First-principles data

formula; space group; system; functional; remark; result; expt.
MgNSe3; R-3; isolated sheet, layer number N = 1; PBE+D3(BJ); -; cleaving energy 0.44 J/m²; -
In2AsP; P3m1; (11-20) surface, 8.4 Å film; PBEsol; -; theoretical Eg^dir 1.309 eV; -
MoSeTe; Pnma; isolated sheet, 3-layer stack; r2SCAN+D3(BJ)-ATM; -; cleaving energy 0.31 J/m²; -
TiTaO4; P21/c; -; SevenNet-0 (machine-learned potential); -; θD from elastic constants 480.0 K; -
CaGa3Si; I4mm; -; PBE; -; ΔHf -0.28 eV atom⁻¹; -
MoAg; P21/m; -; EAM (force field); doubtful; volume 17.5 Å3/atom; -
CoCuGe2(100) slab; Pmn21; film 3.5 angstroms in thickness; PBE; -; theoretical VBM–CBM gap 0.00 eV; -
Al2Cu; Immm; (001) surface, 4.1 Å film; PBEsol; -; work function φ 4.45 eV; -
LiTaO3; C2/m; -; LDA; -; ΔHf -2.98 eV atom⁻¹; LiTaO3 (hexagonal, R3c): formation enthalpy = -1419.2 kJ/mol (298 K)
C11b Hf2Cu; -; -; SCAN; -; N(E) within ~0.4 eV of EF 0.558 states/eV per atom; -
Hf2V2CN3; C2/m; (010) surface, 7.7 Å film; PBEsol; -; γ_surf 2.84 J/m²; -
HAlO2(001) slab; Pa-3; film 11.9 angstroms in thickness; r²SCAN; doubtful: it includes the strain energy of another functional's geometry; γ_surf 0.94 J/m²; HAlO2 (boehmite, Cmcm): mean surface energy = 0.5 J/m²
BiSbS3; -; point defect Mg_Bi in a sheet, 1 out of 4; PBE; -; "theoretical largest energy gap near the Fermi level 0.703 eV; theoretical energy of the lowest unoccupied state relative to the highest occupied state 0.000 eV"; -
hexagonal VSi2; -; point defect Ge_Si, x_Ge = 16.7%; PBEsol; -; N(E) within ~0.4 eV of EF 0.473 states/eV per atom; -
ScGaN2; P3m1; (11-20) surface, 5.0 Å film; HSE06; -; theoretical VBM–CBM gap 2.61 eV; -
MnP-type PtSi(100) slab; -; film 11.2 angstroms in thickness; PET-OMat-S (machine-learned potential); -; γ_surf 1.32 J/m²; -